At the r²SCAN level, rhombohedral Ga3AlO6 in #148 shows a maximum phonon wavenumber of 759 cm⁻¹, a highest LO phonon frequency at Γ of 759 cm⁻¹, a ⟨ω_ph⟩ of 414 cm⁻¹, a T_D derived from the average phonon frequency of 794 K, a largest gap in the phonon spectrum of 0 cm⁻¹ and a ZPE of 77.0 meV/atom.

According to r²SCAN, monoclinic Sc2O2(SeO3) in #14 has an ion-clamped dielectric constant of 3.75, a lattice contribution to the static dielectric constant of 7.69, an index of refraction of 1.94, a birefringence Δn of 0.083, a reflectivity below the band gap of 0.102 and an α_e of 12.3 Å³ per formula unit.

At the r2SCAN+U level, Nd2NiMnO6 double perovskite shows a square root of the per-axis mean-square displacement (MSD) of Nd at 298 K of 0.067 angstrom, a square root of the per-axis mean-square displacement (MSD) of Ni at 298 K of 0.060 angstrom, a square root of the per-axis mean-square displacement (MSD) of Mn at 298 K of 0.054 angstrom and a square root of the per-axis mean-square displacement (MSD) of O at 298 K of 0.076 angstrom.

At the HSE06 + SOC level, valence-band holes in monoclinic K(HF)(H2PO4) in #14 (remark: The holes are so heavy that they may hop rather than move in bands, which the calculation assumes) shows a 600 K Seebeck coefficient when doped to 1e+18 carriers per cubic centimeter of 782 μV K⁻¹, a 600 K Seebeck coefficient when doped to 1e+19 carriers per cubic centimeter of 583 μV K⁻¹, a 600 K Seebeck coefficient when doped to 1e+20 carriers per cubic centimeter of 385 μV K⁻¹ and a 600 K Seebeck coefficient when doped to 1e+21 carriers per cubic centimeter of 185 μV K⁻¹.